DFT results

tetragonal HfO$_{4}$Th (I4$_{1}$/a, No. 88)
functional: DFT-r2SCAN
volume: 13.4 Å³/atom

trigonal Cd$_{2}$Hf$_{2}$N (P$\bar{3}$m1, No. 164)
functional: DFT (LDA)
volume: 16.7 Å³/atom